According to r²SCAN, orthorhombic Zr₃Ge₅ (Cmcm, No. 63) has a volume of 18.4 Å³ per atom. According to r²SCAN, orthorhombic FeNiPt (Pnma, No. 62) has a volume of 12.8 Å³ per atom. At the r2SCAN+rVV10 level, orthorhombic K₂V₂Mo₂SiO₁₂ (P2₁2₁2₁, No. 19) shows a bulk modulus of 47 GPa. At the r²SCAN level, trigonal RbLa₃Hf₄Ta₂Te₂O₂₄ (P3̄, No. 147) shows a formation energy of -3.02 eV per atom.